Calculated properties

compound; symmetry; method; remark; result
SrAg2AlSe4; I222; r2SCAN+rVV10; -; "11 component of the elastic stiffness tensor in Voigt notation 106 GPa; 12 component of the elastic stiffness tensor in Voigt notation 48.5 GPa; 13 component of the elastic stiffness tensor in Voigt notation 35.6 GPa; 22 component of the elastic stiffness tensor in Voigt notation 84.1 GPa; 23 component of the elastic stiffness tensor in Voigt notation 33.1 GPa; 33 component of the elastic stiffness tensor in Voigt notation 62.4 GPa"
BaErMn₂O₅; P4/nmm, #129; r2SCAN+U; -; "11 component of the elastic stiffness tensor in Voigt notation 347 GPa; 12 component of the elastic stiffness tensor in Voigt notation 92.1 GPa; 13 component of the elastic stiffness tensor in Voigt notation 58.5 GPa; 33 component of the elastic stiffness tensor in Voigt notation 169 GPa; 44 component of the elastic stiffness tensor in Voigt notation 55.7 GPa; 66 component of the elastic stiffness tensor in Voigt notation 63.6 GPa"
Rb₂AgVSe₄; Fddd, #70; r2SCAN+rVV10; -; "11 component of the elastic stiffness tensor in Voigt notation 58.1 GPa; 12 component of the elastic stiffness tensor in Voigt notation 15.5 GPa; 13 component of the elastic stiffness tensor in Voigt notation 9.4 GPa; 22 component of the elastic stiffness tensor in Voigt notation 27.2 GPa; 23 component of the elastic stiffness tensor in Voigt notation 11.3 GPa; 33 component of the elastic stiffness tensor in Voigt notation 30.5 GPa"
LaNiPdSnSb; P4/nmm, #129; r2SCAN meta-GGA; -; "11 component of the elastic stiffness tensor in Voigt notation 164 GPa; 12 component of the elastic stiffness tensor in Voigt notation 56.8 GPa; 13 component of the elastic stiffness tensor in Voigt notation 86.2 GPa; 33 component of the elastic stiffness tensor in Voigt notation 148 GPa; 44 component of the elastic stiffness tensor in Voigt notation 43.4 GPa; 66 component of the elastic stiffness tensor in Voigt notation 40.1 GPa"
YBiO₄; P2/c, #13; r2SCAN meta-GGA; -; "44 component of the elastic stiffness tensor in Voigt notation 39.8 GPa; 55 component of the elastic stiffness tensor in Voigt notation 18.9 GPa; 66 component of the elastic stiffness tensor in Voigt notation 50.4 GPa; 15 component of the elastic stiffness tensor in Voigt notation 29.5 GPa; 25 component of the elastic stiffness tensor in Voigt notation 21.2 GPa; 35 component of the elastic stiffness tensor in Voigt notation -6.0 GPa"
Pd₂AuIn; P4/mmm, #123; r2SCAN meta-GGA; -; "11 component of the elastic stiffness tensor in Voigt notation 211 GPa; 12 component of the elastic stiffness tensor in Voigt notation 118 GPa; 13 component of the elastic stiffness tensor in Voigt notation 132 GPa; 33 component of the elastic stiffness tensor in Voigt notation 204 GPa; 44 component of the elastic stiffness tensor in Voigt notation 75.8 GPa; 66 component of the elastic stiffness tensor in Voigt notation 60.2 GPa"
Pt₃AuSn₆; R3̄m, #166; r2SCAN meta-GGA; -; "11 component of the elastic stiffness tensor in Voigt notation 146 GPa; 12 component of the elastic stiffness tensor in Voigt notation 87.8 GPa; 13 component of the elastic stiffness tensor in Voigt notation 71.1 GPa; 33 component of the elastic stiffness tensor in Voigt notation 183 GPa; 44 component of the elastic stiffness tensor in Voigt notation 19.1 GPa; 14 component of the elastic stiffness tensor in Voigt notation 5.7 GPa"
K2NiF4-type SrLaCoO₄; I4mm, #107; r2SCAN+U; -; "11 component of the elastic stiffness tensor in Voigt notation 325 GPa; 12 component of the elastic stiffness tensor in Voigt notation 63.4 GPa; 13 component of the elastic stiffness tensor in Voigt notation 97.0 GPa; 33 component of the elastic stiffness tensor in Voigt notation 293 GPa; 44 component of the elastic stiffness tensor in Voigt notation 79.9 GPa; 66 component of the elastic stiffness tensor in Voigt notation 84.0 GPa"
SrCa₂YTe₄; P2/m, #10; r2SCAN+rVV10; -; 46 component of the elastic stiffness tensor in Voigt notation 14.6 GPa
C4H8BNaO4; C2/c; r2SCAN+rVV10; -; 46 component of the elastic stiffness tensor in Voigt notation -5.9 GPa
Nb₂PdGa₃; P6₃/mmc, #194; r2SCAN meta-GGA; -; "11 component of the elastic stiffness tensor in Voigt notation 282 GPa; 12 component of the elastic stiffness tensor in Voigt notation 106 GPa; 13 component of the elastic stiffness tensor in Voigt notation 117 GPa; 33 component of the elastic stiffness tensor in Voigt notation 331 GPa; 44 component of the elastic stiffness tensor in Voigt notation 88.6 GPa"
C₂₂H₂₇CoO₆Ti; P1, #1; r2SCAN+rVV10; -; "11 component of the elastic stiffness tensor in Voigt notation 22.5 GPa; 12 component of the elastic stiffness tensor in Voigt notation 5.6 GPa; 13 component of the elastic stiffness tensor in Voigt notation 5.5 GPa; 22 component of the elastic stiffness tensor in Voigt notation 23.0 GPa; 23 component of the elastic stiffness tensor in Voigt notation 8.8 GPa; 33 component of the elastic stiffness tensor in Voigt notation 19.4 GPa"
C₉H₃F₅O₂; P1̄, #2; r2SCAN+rVV10; -; "45 component of the elastic stiffness tensor in Voigt notation -3.7 GPa; 46 component of the elastic stiffness tensor in Voigt notation 4.7 GPa; 56 component of the elastic stiffness tensor in Voigt notation -0.8 GPa"
Ba3In2Sn9; Immm; r2SCAN meta-GGA; elastically unstable; "44 component of the elastic stiffness tensor in Voigt notation 11.4 GPa; 55 component of the elastic stiffness tensor in Voigt notation 9.5 GPa; 66 component of the elastic stiffness tensor in Voigt notation -2.0 GPa"
Ag₂CdP₂S₆; C2/c, #15; r2SCAN+rVV10; -; 46 component of the elastic stiffness tensor in Voigt notation -0.5 GPa
LiNdGeO₄; Pbcn, #60; r2SCAN meta-GGA; -; "11 component of the elastic stiffness tensor in Voigt notation 259 GPa; 12 component of the elastic stiffness tensor in Voigt notation 100 GPa; 13 component of the elastic stiffness tensor in Voigt notation 87.6 GPa; 22 component of the elastic stiffness tensor in Voigt notation 196 GPa; 23 component of the elastic stiffness tensor in Voigt notation 89.1 GPa; 33 component of the elastic stiffness tensor in Voigt notation 231 GPa"
ScMg₆Zn₆; Immm, #71; r2SCAN meta-GGA; -; "11 component of the elastic stiffness tensor in Voigt notation 125 GPa; 12 component of the elastic stiffness tensor in Voigt notation 41.2 GPa; 13 component of the elastic stiffness tensor in Voigt notation 27.0 GPa; 22 component of the elastic stiffness tensor in Voigt notation 129 GPa; 23 component of the elastic stiffness tensor in Voigt notation 20.3 GPa; 33 component of the elastic stiffness tensor in Voigt notation 133 GPa"
InAsSe₃S; P1, #1; r2SCAN+rVV10; -; "11 component of the elastic stiffness tensor in Voigt notation 37.5 GPa; 12 component of the elastic stiffness tensor in Voigt notation 9.3 GPa; 13 component of the elastic stiffness tensor in Voigt notation 22.7 GPa; 22 component of the elastic stiffness tensor in Voigt notation 32.4 GPa; 23 component of the elastic stiffness tensor in Voigt notation 21.8 GPa; 33 component of the elastic stiffness tensor in Voigt notation 34.4 GPa"
Sr₂Pd₂Bi; Immm, #71; r2SCAN+rVV10; -; "44 component of the elastic stiffness tensor in Voigt notation 17.4 GPa; 55 component of the elastic stiffness tensor in Voigt notation 24.1 GPa; 66 component of the elastic stiffness tensor in Voigt notation 33.4 GPa"
AgBi(SeO4)2; I-4; r2SCAN meta-GGA; elastically unstable; 16 component of the elastic stiffness tensor in Voigt notation 25.7 GPa
Eu₂BN₂I; P2₁/m, #11; r2SCAN meta-GGA; -; "44 component of the elastic stiffness tensor in Voigt notation 11.6 GPa; 55 component of the elastic stiffness tensor in Voigt notation 15.6 GPa; 66 component of the elastic stiffness tensor in Voigt notation 19.7 GPa; 15 component of the elastic stiffness tensor in Voigt notation 4.5 GPa; 25 component of the elastic stiffness tensor in Voigt notation 4.5 GPa; 35 component of the elastic stiffness tensor in Voigt notation 3.0 GPa"
Y₄Co₂Zn₃; P2/m, #10; r2SCAN meta-GGA; -; "11 component of the elastic stiffness tensor in Voigt notation 111 GPa; 12 component of the elastic stiffness tensor in Voigt notation 37.3 GPa; 13 component of the elastic stiffness tensor in Voigt notation 43.9 GPa; 22 component of the elastic stiffness tensor in Voigt notation 98.9 GPa; 23 component of the elastic stiffness tensor in Voigt notation 55.9 GPa; 33 component of the elastic stiffness tensor in Voigt notation 98.5 GPa"
Sr₂NiPt₃Si₄; P4̄m2, #115; r2SCAN meta-GGA; -; "11 component of the elastic stiffness tensor in Voigt notation 193 GPa; 12 component of the elastic stiffness tensor in Voigt notation 65.4 GPa; 13 component of the elastic stiffness tensor in Voigt notation 98.9 GPa; 33 component of the elastic stiffness tensor in Voigt notation 161 GPa; 44 component of the elastic stiffness tensor in Voigt notation 65.3 GPa; 66 component of the elastic stiffness tensor in Voigt notation 27.9 GPa"
Ba2CaGa2As4; C2/m; r2SCAN+rVV10; -; 46 component of the elastic stiffness tensor in Voigt notation 2.1 GPa